formula & case & theory & remark & result \\
\hline
cerium-doped Hf0.5Zr0.5O2, antipolar orthorhombic phase (Pbca), dopant concentration 6.25% of cation sites & ε_xx = ε_yy = -3% referred to the polar phase's (001) plane, this phase's own lowest-energy orientation, one SQS realization, Hf15Zr15Ce2O64 & HSE06 on r2SCAN+rVV10 geometries & not checked against measurements & HOMO energy relative to the polar Pca2_1 film, anion-aligned -0.20 eV; CBM position referenced to the CBM of the polar Pca21 film, using anion alignment -0.14 eV \\
clean (110)-oriented NiAl surface & surface Ni atom (bonded to 6 Al and 4 Ni, and to Mo of the adsorbate; 0.3 Å below the adsorbate-free surface's top heavy atom) beside intact adsorbed MoCl5, coverage = 1.08/nm2 & r2SCAN ΔSCF on r2SCAN+rVV10 geometries & its lab check passed, but had no case like this; may be in another magnetic state & Fermi-referenced Ni 2p3/2 XPS binding energy calibrated to a single measured peak 852.15 eV; ΔE_B(Ni 2p3/2) relative to the substrate line -0.73 eV; Ni 2p3/2 CLS in the initial-state approximation, relative to the substrate peak 0.07 eV; relaxation contribution to the Ni 2p3/2 chemical shift with respect to the substrate peak -0.80 eV \\
single Ru adatom on β-Si3N4(10-10) with 4.5 NH2 and 4.5 NH per nm² & adsorption only, no surface reaction & r2SCAN+rVV10 & this method missed its lab check; may include a change of the surface itself; rests on an intact structure that is metastable against reacting with the surface & adsorption energy relative to the isolated gas-phase atom (positive = exothermic) 1.47 eV \\
polar orthorhombic (Pca21) ZrO2 with Lu on 6.25% of the cation sites and compensating vacancies on 1.56% of the O sites & (111) film at 0% biaxial strain, one quasi-random Zr30Lu2O63 cell & r2SCAN+rVV10 & not checked against measurements & a-axis lattice constant 5.270 Å; unit-cell parameter b 5.070 Å; cell length c 5.112 Å \\